Relaxed structures from a DFT study of these cases:
- HfCl4 adsorbed on a full inhibitor layer of phenol (bound by phenol → C6H5O* + ½ H2; 4.7 per nm²) on bare Cu(111)
- the reaction [C6H5O]* + HfCl4 → Cl* + [C6H5O]HfCl3 at a full inhibitor layer of phenol (bound by phenol → C6H5O* + ½ H2; 4.7 per nm²) on bare Cu(111)
- HfCl4 adsorbed on a full inhibitor layer of phenol (bound by phenol → C6H5O* + ½ H2; 4.7 per nm²), less one molecule per cell, on bare Cu(111)
- the reaction HfCl4 → HfCl3* + Cl* at a full inhibitor layer of phenol (bound by phenol → C6H5O* + ½ H2; 4.7 per nm²), less one molecule per cell, on bare Cu(111)
- the reaction [C6H5O]* + HfCl4 → Cl* + [C6H5O]HfCl3 at a full inhibitor layer of phenol (bound by phenol → C6H5O* + ½ H2; 4.7 per nm²), less one molecule per cell, on bare Cu(111)

They can include metastable forms and reference structures, such as a clean host or a free molecule. Learned potentials proposed many of the starting structures, and made any amorphous part.

A slab (C36Cl4Cu108H30HfO6), relaxed in r2SCAN+rVV10 with the first 54 atoms held:
185
Lattice="13.0813 0 0 -6.5407 11.3288 0 0 0 27.5" pbc="T T F"
Cu 2.907 0 6
Cu 7.267 0 6
Cu 11.628 0 6
Cu 0.727 1.259 6
Cu 5.087 1.259 6
Cu 9.448 1.259 6
Cu -1.454 2.518 6
Cu 2.907 2.518 6
Cu 7.267 2.518 6
Cu 0.727 3.776 6
Cu 5.087 3.776 6
Cu 9.448 3.776 6
Cu -1.454 5.035 6
Cu 2.907 5.035 6
Cu 7.267 5.035 6
Cu -3.634 6.294 6
Cu 0.727 6.294 6
Cu 5.087 6.294 6
Cu -1.454 7.553 6
Cu 2.907 7.553 6
Cu 7.267 7.553 6
Cu -3.634 8.811 6
Cu 0.727 8.811 6
Cu 5.087 8.811 6
Cu -5.814 10.07 6
Cu -1.453 10.07 6
Cu 2.907 10.07 6
Cu 1.454 0 8.055
Cu 5.814 0 8.055
Cu 10.174 0 8.055
Cu -0.727 1.259 8.055
Cu 3.634 1.259 8.055
Cu 7.994 1.259 8.055
Cu 1.454 2.518 8.055
Cu 5.814 2.518 8.055
Cu 10.174 2.518 8.055
Cu -0.727 3.776 8.055
Cu 3.634 3.776 8.055
Cu 7.994 3.776 8.055
Cu -2.907 5.035 8.055
Cu 1.454 5.035 8.055
Cu 5.814 5.035 8.055
Cu -0.727 6.294 8.055
Cu 3.634 6.294 8.055
Cu 7.994 6.294 8.055
Cu -2.907 7.553 8.055
Cu 1.454 7.553 8.055
Cu 5.814 7.553 8.055
Cu -5.087 8.811 8.055
Cu -0.727 8.811 8.055
Cu 3.634 8.811 8.055
Cu -2.907 10.07 8.055
Cu 1.454 10.07 8.055
Cu 5.814 10.07 8.055
Cu 2.179 1.246 10.141
Cu 6.524 1.259 10.051
Cu 10.882 1.255 10.108
Cu -0.007 2.501 10.081
Cu 4.344 2.522 10.094
Cu 8.7 2.485 10.107
Cu -2.174 3.771 10.113
Cu 2.159 3.761 10.104
Cu 6.529 3.767 10.146
Cu -0.004 5.025 10.108
Cu 4.348 5.015 10.068
Cu 8.713 5.026 10.074
Cu -2.196 6.275 10.108
Cu 2.172 6.299 10.145
Cu 6.552 6.288 10.086
Cu -0.013 7.54 10.082
Cu 8.719 7.543 10.123
Cu 4.347 7.555 10.08
Cu -2.189 8.801 10.13
Cu 2.175 8.808 10.102
Cu 4.35 10.047 10.089
Cu -4.369 10.057 10.089
Cu -0.014 10.058 10.054
Cu -6.528 11.308 10.103
Cu -2.193 11.311 10.103
Cu 2.208 11.306 10.094
Cu 6.542 8.79 10.161
Cu 7.275 0.022 12.022
Cu 5.08 6.286 12.027
Cu 0.71 1.202 12.141
Cu 5.107 1.239 12.073
Cu 11.552 2.492 12.136
Cu 9.422 3.725 12.073
Cu 0.713 3.783 12.12
Cu 7.249 4.98 12.131
Cu 2.876 5.079 12.111
Cu 9.464 6.252 12.133
Cu -1.491 7.591 12.117
Cu -3.628 8.777 12.144
Cu 0.716 8.831 12.074
Cu -1.418 10.086 12.149
Cu 5.079 11.304 12.06
Cu 2.94 0.012 12.161
Cu 2.893 2.447 12.159
Cu 7.248 2.48 12.192
Cu 5.104 3.783 12.152
Cu -1.507 4.982 12.153
Cu 0.759 6.305 12.154
Cu 2.882 7.532 12.172
Cu 7.227 7.535 12.201
Cu 5.133 8.806 12.157
Cu 2.857 10.108 12.173
Cu 7.246 10.051 12.193
Cu 9.411 1.237 12.253
O -0.039 2.468 13.532
O 3.519 3.804 13.516
O -0.725 6.351 13.513
O 8.073 6.185 13.607
O 3.698 8.801 13.565
O -4.206 10.076 13.615
H 9.696 4.274 14.417
Cl -0.421 9.82 14.445
H 4.321 6.039 14.607
Hf 7.481 0.526 14.687
Cl 6.241 2.518 14.746
H 0.637 0.311 14.816
H 3.831 0.502 14.845
Cl 9.821 0.95 14.752
C 3.464 4.086 14.847
C 8.065 5.612 14.846
C -0.195 2.279 14.873
C -0.709 6.52 14.868
C 3.798 8.887 14.917
H 5.913 9.232 14.884
H -2.77 7.104 14.954
C -3.962 10.099 14.951
H 1.358 5.97 15.057
H -1.123 4.181 15.192
C 8.969 4.597 15.165
H 1.713 8.524 15.241
C 3.935 5.309 15.316
H 7.941 8.357 15.338
H 2.55 2.219 15.354
C 0.225 1.087 15.452
C -1.873 6.898 15.53
C 5.036 9.116 15.514
C -3.157 11.093 15.505
C 0.46 6.278 15.583
H 6.431 6.808 15.55
C 2.943 3.152 15.735
C -0.767 3.272 15.658
C 2.66 8.756 15.708
C 7.152 6.04 15.807
C -4.541 9.142 15.78
C 8.952 4.015 16.422
H 9.646 3.216 16.647
C 3.91 5.579 16.676
C 0.132 0.919 16.825
C -1.871 6.999 16.912
C 5.122 9.222 16.895
C -2.938 11.132 16.874
Cl 7.314 0.277 17.024
C -0.864 3.094 17.031
C 0.455 6.407 16.965
H 4.268 6.538 17.031
C 2.933 3.424 17.094
C 7.161 5.47 17.074
C 2.755 8.887 17.087
C -4.328 9.195 17.151
H 0.502 0.006 17.271
H 4.24 0.577 17.285
C 8.054 4.454 17.388
H -2.786 7.265 17.423
H 6.089 9.39 17.35
H 1.367 6.21 17.511
C -0.408 1.922 17.623
H -1.292 3.886 17.634
C 3.426 4.633 17.573
C -0.709 6.761 17.636
H 1.856 8.801 17.685
C 3.984 9.125 17.689
C -3.524 10.185 17.707
H 2.523 2.686 17.775
H 6.441 5.808 17.81
H -4.784 8.439 17.783
H 8.042 3.997 18.37
H 3.415 4.846 18.636
H -0.473 1.79 18.697
H -0.713 6.843 18.717
H 4.057 9.228 18.765
H -3.35 10.216 18.776

A slab (C36Cu108H30O6), relaxed in r2SCAN+rVV10 with the first 54 atoms held:
180
Lattice="13.0813 0 0 -6.5407 11.3288 0 0 0 27.5" pbc="T T F"
Cu 2.907 0 6
Cu 7.267 0 6
Cu 11.628 0 6
Cu 0.727 1.259 6
Cu 5.087 1.259 6
Cu 9.448 1.259 6
Cu -1.454 2.518 6
Cu 2.907 2.518 6
Cu 7.267 2.518 6
Cu 0.727 3.776 6
Cu 5.087 3.776 6
Cu 9.448 3.776 6
Cu -1.454 5.035 6
Cu 2.907 5.035 6
Cu 7.267 5.035 6
Cu -3.634 6.294 6
Cu 0.727 6.294 6
Cu 5.087 6.294 6
Cu -1.454 7.553 6
Cu 2.907 7.553 6
Cu 7.267 7.553 6
Cu -3.634 8.811 6
Cu 0.727 8.811 6
Cu 5.087 8.811 6
Cu -5.814 10.07 6
Cu -1.453 10.07 6
Cu 2.907 10.07 6
Cu 1.454 0 8.055
Cu 5.814 0 8.055
Cu 10.174 0 8.055
Cu -0.727 1.259 8.055
Cu 3.634 1.259 8.055
Cu 7.994 1.259 8.055
Cu 1.454 2.518 8.055
Cu 5.814 2.518 8.055
Cu 10.174 2.518 8.055
Cu -0.727 3.776 8.055
Cu 3.634 3.776 8.055
Cu 7.994 3.776 8.055
Cu -2.907 5.035 8.055
Cu 1.454 5.035 8.055
Cu 5.814 5.035 8.055
Cu -0.727 6.294 8.055
Cu 3.634 6.294 8.055
Cu 7.994 6.294 8.055
Cu -2.907 7.553 8.055
Cu 1.454 7.553 8.055
Cu 5.814 7.553 8.055
Cu -5.087 8.811 8.055
Cu -0.727 8.811 8.055
Cu 3.634 8.811 8.055
Cu -2.907 10.07 8.055
Cu 1.454 10.07 8.055
Cu 5.814 10.07 8.055
Cu 2.175 1.247 10.142
Cu 6.536 1.249 10.071
Cu 10.893 1.258 10.087
Cu -0.008 2.504 10.09
Cu 4.352 2.513 10.089
Cu 8.711 2.508 10.067
Cu -2.173 3.771 10.124
Cu 2.168 3.76 10.115
Cu 6.531 3.775 10.129
Cu -0.003 5.018 10.112
Cu 4.343 5.006 10.091
Cu 8.723 5.035 10.084
Cu -2.187 6.287 10.125
Cu 6.546 6.285 10.085
Cu -0.008 7.532 10.089
Cu 8.715 7.547 10.12
Cu 4.348 7.551 10.087
Cu -2.191 8.795 10.122
Cu 2.179 8.802 10.094
Cu 4.339 10.048 10.095
Cu -4.375 10.063 10.093
Cu -0.007 10.064 10.068
Cu -2.205 11.324 10.088
Cu 2.18 11.305 10.108
Cu 6.542 11.312 10.108
Cu 2.173 6.282 10.158
Cu 6.527 8.798 10.157
Cu 5.07 6.276 12.038
Cu 7.249 0.01 12.133
Cu 0.727 1.215 12.14
Cu 5.126 1.232 12.095
Cu 9.411 1.251 12.116
Cu 2.917 2.462 12.149
Cu 7.279 2.479 12.125
Cu 9.427 3.722 12.094
Cu 0.725 3.759 12.129
Cu 7.261 4.968 12.134
Cu -3.599 6.264 12.143
Cu -3.622 8.8 12.134
Cu 0.7 8.847 12.07
Cu -1.419 10.095 12.104
Cu 5.051 11.315 12.074
Cu 2.966 0.022 12.176
Cu 11.553 2.483 12.159
Cu 5.159 3.744 12.155
Cu -1.497 4.969 12.158
Cu 2.874 5.06 12.183
Cu 0.742 6.283 12.167
Cu 2.858 7.517 12.15
Cu -1.475 7.638 12.165
Cu 7.2 7.559 12.166
Cu 5.099 8.81 12.184
Cu 2.846 10.132 12.177
Cu 7.209 10.062 12.188
O 3.687 3.777 13.532
O -0.808 6.325 13.524
O 8.014 6.305 13.525
O 3.574 8.791 13.536
O -0.106 2.36 13.587
O -4.344 10.096 13.559
H 10.624 2.074 14.71
C 7.777 5.876 14.799
H 5.764 6.635 14.827
H 1.53 7.737 14.769
C -0.319 1.949 14.87
H 5.273 2.173 14.86
C 3.754 3.689 14.889
C -0.884 6.287 14.886
C 3.423 8.74 14.89
C -4.215 9.97 14.908
H -0.019 4.338 14.98
H 9.737 5.031 15.029
H -2.541 11.307 15.026
H -1.751 8.248 15.067
H 7.237 8.595 15.056
H 2.305 5.238 15.191
H 1.776 1.768 15.308
H 5.254 9.788 15.284
C 11.461 1.838 15.363
C 6.536 6.115 15.39
C 2.291 8.135 15.435
C 4.619 2.774 15.488
C 8.776 5.207 15.503
C -0.444 5.149 15.556
C -1.415 7.362 15.597
C -5.087 9.14 15.606
C -3.215 10.664 15.586
C 0.768 1.673 15.698
C 2.949 4.511 15.674
C 4.398 9.285 15.721
C 11.252 1.451 16.68
C 6.311 5.712 16.698
C 8.535 4.798 16.808
C 2.151 8.047 16.813
C 4.644 2.661 16.87
C -0.567 5.064 16.935
C 0.547 1.294 17.016
C -1.523 7.27 16.979
C -4.971 9.013 16.982
C -3.112 10.538 16.965
H 10.238 1.357 17.051
C 2.976 4.382 17.055
C 4.252 9.184 17.099
H 5.346 5.905 17.151
H 1.266 7.573 17.223
H 5.33 1.961 17.333
H -0.241 4.159 17.438
H 9.322 4.287 17.351
C 7.309 5.056 17.413
C 12.333 1.182 17.513
H -1.949 8.102 17.525
H 7.436 8.348 17.509
H -2.34 11.088 17.492
H 1.399 1.082 17.649
C 3.813 3.45 17.66
H 2.339 5.021 17.656
C -1.111 6.125 17.653
C 3.137 8.562 17.65
H 5.018 9.608 17.738
C -3.99 9.721 17.67
H 7.127 4.741 18.434
H 12.168 0.885 18.542
H 3.835 3.354 18.739
H -1.215 6.061 18.729
H 3.03 8.487 18.726
H -3.901 9.626 18.746

A slab (C36Cu108H30O6), relaxed in r2SCAN+rVV10 with the first 54 atoms held:
180
Lattice="13.0813 0 0 -6.5407 11.3288 0 0 0 27.5" pbc="T T F"
Cu 2.907 0 6
Cu 7.267 0 6
Cu 11.628 0 6
Cu 0.727 1.259 6
Cu 5.087 1.259 6
Cu 9.448 1.259 6
Cu -1.454 2.518 6
Cu 2.907 2.518 6
Cu 7.267 2.518 6
Cu 0.727 3.776 6
Cu 5.087 3.776 6
Cu 9.448 3.776 6
Cu -1.454 5.035 6
Cu 2.907 5.035 6
Cu 7.267 5.035 6
Cu -3.634 6.294 6
Cu 0.727 6.294 6
Cu 5.087 6.294 6
Cu -1.454 7.553 6
Cu 2.907 7.553 6
Cu 7.267 7.553 6
Cu -3.634 8.811 6
Cu 0.727 8.811 6
Cu 5.087 8.811 6
Cu -5.814 10.07 6
Cu -1.453 10.07 6
Cu 2.907 10.07 6
Cu 1.454 0 8.055
Cu 5.814 0 8.055
Cu 10.174 0 8.055
Cu -0.727 1.259 8.055
Cu 3.634 1.259 8.055
Cu 7.994 1.259 8.055
Cu 1.454 2.518 8.055
Cu 5.814 2.518 8.055
Cu 10.174 2.518 8.055
Cu -0.727 3.776 8.055
Cu 3.634 3.776 8.055
Cu 7.994 3.776 8.055
Cu -2.907 5.035 8.055
Cu 1.454 5.035 8.055
Cu 5.814 5.035 8.055
Cu -0.727 6.294 8.055
Cu 3.634 6.294 8.055
Cu 7.994 6.294 8.055
Cu -2.907 7.553 8.055
Cu 1.454 7.553 8.055
Cu 5.814 7.553 8.055
Cu -5.087 8.811 8.055
Cu -0.727 8.811 8.055
Cu 3.634 8.811 8.055
Cu -2.907 10.07 8.055
Cu 1.454 10.07 8.055
Cu 5.814 10.07 8.055
Cu 6.533 1.242 10.066
Cu 2.176 1.251 10.136
Cu 10.881 1.259 10.092
Cu -0.023 2.482 10.13
Cu 4.346 2.503 10.1
Cu 8.718 2.51 10.089
Cu 2.186 3.759 10.09
Cu 6.528 3.777 10.127
Cu 10.896 3.772 10.127
Cu -0.008 5.027 10.079
Cu 4.353 5.013 10.081
Cu 8.725 5.017 10.121
Cu -2.189 6.285 10.133
Cu 6.55 6.282 10.091
Cu -0.012 7.531 10.096
Cu 8.711 7.535 10.088
Cu 4.349 7.55 10.091
Cu -2.174 8.785 10.105
Cu 2.176 8.796 10.088
Cu 4.342 10.047 10.088
Cu -4.374 10.067 10.086
Cu -0.007 10.055 10.066
Cu -2.204 11.315 10.1
Cu 2.181 11.316 10.13
Cu 6.545 11.316 10.089
Cu 2.174 6.281 10.15
Cu 6.534 8.8 10.162
Cu 5.084 6.284 12.039
Cu 5.075 11.317 12.04
Cu 5.112 1.216 12.109
Cu 9.381 1.194 12.148
Cu 7.229 2.468 12.093
Cu 0.721 3.75 12.066
Cu -1.467 4.986 12.143
Cu 2.887 5.064 12.144
Cu -3.61 6.294 12.145
Cu 0.756 6.284 12.144
Cu -3.615 8.809 12.07
Cu 0.695 8.834 12.076
Cu -1.439 10.066 12.128
Cu 0.688 11.309 12.125
Cu 0.691 1.286 12.189
Cu -1.413 2.5 12.19
Cu 2.898 2.465 12.168
Cu 5.119 3.741 12.152
Cu 9.412 3.772 12.15
Cu 7.225 4.946 12.166
Cu 2.865 7.521 12.165
Cu -1.485 7.622 12.201
Cu 7.249 7.589 12.172
Cu 5.125 8.813 12.174
Cu 7.257 10.04 12.164
Cu 2.853 10.091 12.157
Cu -3.55 11.297 12.158
O 10.139 2.416 13.546
O 3.611 3.806 13.544
O 7.935 6.246 13.519
O -0.717 6.283 13.538
O 3.638 8.798 13.544
O 1.528 0.021 13.552
H 4.26 6.143 14.524
H 8.497 0.795 14.782
H 1.233 5.044 14.752
C 1.668 0.031 14.904
C 10.084 2.237 14.897
C 3.903 4.049 14.855
C -0.585 6.178 14.89
C 7.925 6.221 14.883
C 3.591 8.933 14.898
H -3.057 10.215 14.863
H 7.972 4.078 14.981
H 1.581 8.192 15.043
H 5.59 9.698 15.024
H 7.853 8.357 15.052
H -0.111 1.192 15.222
H -1.424 3.644 15.29
C 4.241 5.341 15.262
H -2.385 7.275 15.305
C 9.161 1.346 15.444
C 0.499 5.481 15.424
H 3.592 2.012 15.454
C -3.781 10.722 15.496
C 7.96 5.001 15.553
C 7.883 7.417 15.595
C 2.435 8.578 15.592
C 4.703 9.418 15.584
C 0.732 0.698 15.694
C 10.948 2.949 15.726
C -1.535 6.752 15.732
C 3.86 3.011 15.783
C 4.527 5.598 16.594
C 9.109 1.169 16.82
C 0.634 5.36 16.8
C 7.968 4.982 16.94
H 4.787 6.606 16.896
C -3.629 10.758 16.876
C 7.889 7.387 16.984
C 2.402 8.697 16.975
C 4.656 9.54 16.966
C 0.898 0.731 17.072
C 10.883 2.766 17.101
C 4.152 3.279 17.115
C -1.393 6.623 17.108
H 8.4 0.464 17.235
H 1.487 4.824 17.201
H -2.777 10.263 17.328
H 7.997 4.029 17.453
C 4.483 4.566 17.526
H 7.857 8.323 17.531
H 1.506 8.402 17.508
H 5.522 9.929 17.491
C -0.312 5.931 17.647
C 1.984 0.097 17.67
H 0.165 1.256 17.674
C 9.969 1.876 17.654
H -1.531 3.338 17.736
C 7.936 6.172 17.66
C 3.511 9.177 17.667
H 4.113 2.467 17.832
H -2.147 7.055 17.756
H 4.712 4.766 18.566
H 2.109 0.127 18.745
H 9.922 1.736 18.728
H -0.21 5.832 18.722
H 7.939 6.152 18.744
H 3.482 9.274 18.746

A slab (C36Cl4Cu108H30HfO6), relaxed in r2SCAN+rVV10 with the first 54 atoms held:
185
Lattice="13.0813 0 0 -6.5407 11.3288 0 0 0 27.5" pbc="T T F"
Cu 2.907 0 6
Cu 7.267 0 6
Cu 11.628 0 6
Cu 0.727 1.259 6
Cu 5.087 1.259 6
Cu 9.448 1.259 6
Cu -1.454 2.518 6
Cu 2.907 2.518 6
Cu 7.267 2.518 6
Cu 0.727 3.776 6
Cu 5.087 3.776 6
Cu 9.448 3.776 6
Cu -1.454 5.035 6
Cu 2.907 5.035 6
Cu 7.267 5.035 6
Cu -3.634 6.294 6
Cu 0.727 6.294 6
Cu 5.087 6.294 6
Cu -1.454 7.553 6
Cu 2.907 7.553 6
Cu 7.267 7.553 6
Cu -3.634 8.811 6
Cu 0.727 8.811 6
Cu 5.087 8.811 6
Cu -5.814 10.07 6
Cu -1.453 10.07 6
Cu 2.907 10.07 6
Cu 1.454 0 8.055
Cu 5.814 0 8.055
Cu 10.174 0 8.055
Cu -0.727 1.259 8.055
Cu 3.634 1.259 8.055
Cu 7.994 1.259 8.055
Cu 1.454 2.518 8.055
Cu 5.814 2.518 8.055
Cu 10.174 2.518 8.055
Cu -0.727 3.776 8.055
Cu 3.634 3.776 8.055
Cu 7.994 3.776 8.055
Cu -2.907 5.035 8.055
Cu 1.454 5.035 8.055
Cu 5.814 5.035 8.055
Cu -0.727 6.294 8.055
Cu 3.634 6.294 8.055
Cu 7.994 6.294 8.055
Cu -2.907 7.553 8.055
Cu 1.454 7.553 8.055
Cu 5.814 7.553 8.055
Cu -5.087 8.811 8.055
Cu -0.727 8.811 8.055
Cu 3.634 8.811 8.055
Cu -2.907 10.07 8.055
Cu 1.454 10.07 8.055
Cu 5.814 10.07 8.055
Cu 4.37 -0.001 10.09
Cu 6.52 1.234 10.097
Cu 10.879 1.243 10.099
Cu 2.192 1.259 10.096
Cu -0.017 2.512 10.102
Cu 4.356 2.493 10.141
Cu 8.723 2.491 10.108
Cu 2.17 3.758 10.107
Cu 6.519 3.782 10.115
Cu 10.892 3.765 10.109
Cu -0.001 5.016 10.088
Cu 4.344 5.012 10.068
Cu 8.722 5.009 10.118
Cu -2.201 6.268 10.121
Cu 2.175 6.296 10.142
Cu 6.551 6.284 10.085
Cu -0.008 7.527 10.095
Cu 8.713 7.531 10.105
Cu 4.344 7.555 10.084
Cu -2.193 8.808 10.095
Cu 2.168 8.807 10.131
Cu -0.005 10.045 10.09
Cu -4.361 10.056 10.081
Cu 4.335 10.051 10.099
Cu 2.18 11.32 10.125
Cu 6.55 11.298 10.079
Cu 6.546 8.793 10.15
Cu 5.076 6.279 12.023
Cu 2.939 0.02 12.082
Cu 0.741 1.232 12.091
Cu -1.402 2.462 12.117
Cu 7.234 2.509 12.064
Cu 0.714 3.726 12.146
Cu 5.107 3.772 12.149
Cu -1.493 5.032 12.124
Cu 7.242 4.968 12.146
Cu 2.886 5.072 12.102
Cu 0.721 6.283 12.148
Cu -1.497 7.561 12.096
Cu -3.616 8.797 12.103
Cu 0.672 8.775 12.125
Cu 5.145 8.822 12.138
Cu 0.663 11.305 12.111
Cu 5.141 11.306 12.062
Cu 9.425 1.218 12.203
Cu 2.851 2.451 12.195
Cu 9.426 3.755 12.161
Cu -3.61 6.273 12.179
Cu 2.867 7.514 12.201
Cu 7.224 7.539 12.153
Cu 2.918 10.05 12.172
Cu -5.785 10.108 12.179
Cu -1.492 10.093 12.156
Cu 5.078 1.216 12.268
O 3.544 3.822 13.528
O 10.38 2.488 13.627
O -0.139 5.101 13.614
O 7.888 6.233 13.595
O 3.873 8.56 13.626
O -4.638 9.377 13.822
Cl 1.928 11.145 14.015
Cl -0.159 8.501 14.412
H -0.244 2.369 14.506
H 2.179 0.544 14.616
H -2.548 5.035 14.649
H 5.872 9.933 14.598
Cl 5.621 1.728 14.682
H 7.966 3.882 14.719
H 4.826 5.799 14.674
C -3.902 9.776 14.803
C 10.737 2.231 14.912
C 3.504 4.115 14.85
C -0.444 5.382 14.907
C 7.708 5.997 14.92
C 4.039 8.866 14.934
Hf -1.125 10.674 15.02
H -3 7.836 15.144
C -3.834 11.134 15.211
C -0.995 2.193 15.274
H 2.086 2.58 15.28
C -1.769 5.334 15.347
C 5.153 9.605 15.345
C 7.779 4.694 15.416
C 4.235 5.189 15.354
H 1.584 5.797 15.449
H 7.306 8.043 15.392
C -3.082 8.852 15.513
H 8.722 2.016 15.613
H 2.223 7.917 15.552
C 2.71 3.356 15.709
C 0.562 5.747 15.8
C 7.431 7.049 15.795
C 9.766 2.025 15.894
C 3.096 8.466 15.879
C 3.355 0.167 16.395
C -0.631 1.994 16.596
H 3.369 1.207 16.695
C 4.195 5.476 16.71
C -2.078 5.628 16.667
C -2.456 9.214 16.702
C 5.332 9.904 16.687
C 7.603 4.453 16.771
Cl 0.455 10.819 16.805
H 0.42 1.985 16.862
H -3.108 5.564 16.997
H 6.199 10.48 16.99
H 7.647 3.436 17.14
C 2.696 3.638 17.068
C 0.245 6.051 17.117
H 4.75 6.325 17.083
C 10.142 1.819 17.213
C 7.289 6.802 17.154
H -1.876 8.468 17.233
C 3.279 8.783 17.217
C -2.514 10.538 17.163
C 11.483 1.816 17.577
C 3.447 4.69 17.578
C -1.072 5.988 17.56
C 4.4 9.492 17.633
H 2.064 3.06 17.734
C 7.38 5.506 17.652
H 1.041 6.33 17.797
H 7.069 7.631 17.818
H 2.53 8.476 17.938
H 9.375 1.649 17.96
H -2.013 10.824 18.074
H 11.77 1.661 18.61
H 3.425 4.915 18.637
H -1.314 6.204 18.595
H 7.249 5.313 18.71
H 4.534 9.742 18.679

A slab (C30ClCu108H25O5), relaxed in r2SCAN+rVV10 with the first 54 atoms held:
169
Lattice="13.0813 0 0 -6.5407 11.3288 0 0 0 27.5" pbc="T T F"
Cu 2.907 0 6
Cu 7.267 0 6
Cu 11.628 0 6
Cu 0.727 1.259 6
Cu 5.087 1.259 6
Cu 9.448 1.259 6
Cu -1.454 2.518 6
Cu 2.907 2.518 6
Cu 7.267 2.518 6
Cu 0.727 3.776 6
Cu 5.087 3.776 6
Cu 9.448 3.776 6
Cu -1.454 5.035 6
Cu 2.907 5.035 6
Cu 7.267 5.035 6
Cu -3.634 6.294 6
Cu 0.727 6.294 6
Cu 5.087 6.294 6
Cu -1.454 7.553 6
Cu 2.907 7.553 6
Cu 7.267 7.553 6
Cu -3.634 8.811 6
Cu 0.727 8.811 6
Cu 5.087 8.811 6
Cu -5.814 10.07 6
Cu -1.453 10.07 6
Cu 2.907 10.07 6
Cu 1.454 0 8.055
Cu 5.814 0 8.055
Cu 10.174 0 8.055
Cu -0.727 1.259 8.055
Cu 3.634 1.259 8.055
Cu 7.994 1.259 8.055
Cu 1.454 2.518 8.055
Cu 5.814 2.518 8.055
Cu 10.174 2.518 8.055
Cu -0.727 3.776 8.055
Cu 3.634 3.776 8.055
Cu 7.994 3.776 8.055
Cu -2.907 5.035 8.055
Cu 1.454 5.035 8.055
Cu 5.814 5.035 8.055
Cu -0.727 6.294 8.055
Cu 3.634 6.294 8.055
Cu 7.994 6.294 8.055
Cu -2.907 7.553 8.055
Cu 1.454 7.553 8.055
Cu 5.814 7.553 8.055
Cu -5.087 8.811 8.055
Cu -0.727 8.811 8.055
Cu 3.634 8.811 8.055
Cu -2.907 10.07 8.055
Cu 1.454 10.07 8.055
Cu 5.814 10.07 8.055
Cu 2.17 1.245 10.133
Cu 6.54 1.227 10.092
Cu 10.884 1.244 10.072
Cu -0.01 2.483 10.1
Cu 4.344 2.502 10.089
Cu 8.713 2.505 10.072
Cu -2.181 3.778 10.108
Cu 2.177 3.758 10.099
Cu 6.53 3.769 10.129
Cu -0.013 5.03 10.08
Cu 4.352 5.008 10.083
Cu 8.714 5.021 10.098
Cu -2.185 6.281 10.134
Cu 6.55 6.274 10.098
Cu -0.006 7.546 10.11
Cu 4.349 7.548 10.09
Cu 8.711 7.527 10.088
Cu -2.166 8.79 10.123
Cu 2.172 8.802 10.117
Cu 4.346 10.048 10.089
Cu -4.38 10.062 10.084
Cu -0.005 10.06 10.101
Cu -2.199 11.297 10.123
Cu 2.164 11.304 10.133
Cu 6.539 11.311 10.098
Cu 2.177 6.281 10.151
Cu 6.537 8.793 10.165
Cu 5.088 6.275 12.044
Cu 11.596 0.03 12.073
Cu 5.101 1.24 12.086
Cu 9.436 1.269 12.135
Cu 7.276 2.479 12.12
Cu 11.59 2.493 12.134
Cu 0.695 3.743 12.063
Cu 5.126 3.737 12.142
Cu 9.444 3.719 12.106
Cu 0.754 6.266 12.13
Cu 9.463 6.263 12.132
Cu -3.637 8.797 12.064
Cu 0.721 8.798 12.12
Cu 7.268 0.027 12.203
Cu 0.653 1.305 12.176
Cu 2.889 2.455 12.157
Cu -1.491 4.937 12.182
Cu 7.248 4.932 12.18
Cu 2.888 5.061 12.151
Cu 2.884 7.51 12.177
Cu -1.51 7.575 12.189
Cu 7.243 7.579 12.177
Cu 5.119 8.814 12.161
Cu 7.244 10.038 12.169
Cu -1.479 10.061 12.188
Cu 2.901 10.137 12.159
Cu -3.583 11.301 12.159
O 1.461 0.058 13.548
O 3.576 3.775 13.533
O -0.701 6.261 13.529
O 7.958 6.25 13.527
O 3.623 8.817 13.539
Cl 0.029 9.955 14.038
H 1.2 4.782 14.541
H 4.262 6.058 14.599
C 4.02 3.934 14.813
H 5.456 10.208 14.777
C 1.616 0.171 14.893
C -0.48 6.084 14.863
C 8.064 6.252 14.885
C 3.722 8.946 14.894
H 8.642 4.189 14.985
H 7.486 8.311 15.05
H -3.366 10.027 14.968
H 0.111 1.689 15.083
H 3.848 1.848 15.292
C 4.375 5.205 15.266
C 0.571 5.266 15.286
H 2.01 7.712 15.283
C 4.754 9.709 15.442
H -2.115 7.341 15.456
C -3.968 10.722 15.547
C 0.843 1.084 15.611
C 8.445 5.092 15.557
C 7.795 7.421 15.592
C 4.132 2.83 15.655
C 2.804 8.306 15.722
C -1.292 6.721 15.798
C 0.819 5.098 16.641
C 4.843 5.372 16.561
C 4.87 9.82 16.82
C 8.558 5.111 16.939
H 5.12 6.363 16.901
C -3.788 10.862 16.916
C 1.033 1.214 16.98
C 4.599 3.01 16.951
H 1.653 4.478 16.953
C 7.913 7.428 16.976
C 2.93 8.424 17.1
C -1.041 6.539 17.152
H 5.677 10.414 17.236
C 4.955 4.276 17.409
H -3.035 10.261 17.414
H 0.436 1.932 17.531
H 8.855 4.207 17.459
H 7.698 8.341 17.519
C 1.984 0.441 17.64
H 4.685 2.148 17.603
C 0.011 5.735 17.58
C 8.294 6.275 17.654
H 2.217 7.913 17.737
C 3.961 9.177 17.655
H -1.682 7.029 17.876
H 5.328 4.407 18.418
H 0.201 5.602 18.638
H 2.133 0.554 18.707
H 8.382 6.282 18.734
H 4.055 9.262 18.731

A molecule (C6Cl3H5HfO), relaxed in r2SCAN+rVV10:
16
C6Cl3H5HfO
O -1.336 -0.031 -0.498
C -0.073 -0.012 -0.001
C 0.147 -0.375 1.322
C 1.443 -0.354 1.82
C 2.505 0.024 1.008
C 2.268 0.387 -0.313
C 0.979 0.371 -0.826
H -0.692 -0.666 1.942
H 1.621 -0.637 2.85
H 3.513 0.039 1.403
H 3.091 0.683 -0.951
H 0.775 0.652 -1.852
Hf -3.058 -0.021 -1.252
Cl -3.52 -2.145 -2.052
Cl -4.582 0.575 0.391
Cl -3.082 1.51 -2.992
